First-principles data

Crystal & System & Method & Remark & Quadrupole coupling C_Q of ¹¹⁵In [MHz] \\
\hline
InGaZnO4 with an amorphous structure & In atom (bonded to 5 O; 3.88 Å from the defect) at an O vacancy (charge +2; the missing O was bonded to 1 Ga and 3 Zn; nearest metals Zn at 2.1 Å, Zn at 2.6 Å, Zn at 2.7 Å, Ga at 2.9 Å and In at 3.5 Å) & HSE06 on r²SCAN geometries & such values missed their lab check, which had only other elements; a learned potential made the glass & 285 \\